DFT results

orthorhombic Ga3GeSbAs2 (Imm2, orthorhombic) / DFT (r2SCAN) / electronic dielectric permittivity εel (r2SCAN meta-GGA): 14.17
Ca2Lu3N4 (P-3m1) / DFT (r2SCAN) / ρ_calc: 7.42 g/cm^3 / E_compound − E_competing phases: 22 meV per atom / energy of cohesion: 5.66 eV atom⁻¹ / total density of states (TDOS) at EF: 0.07 per eV per atom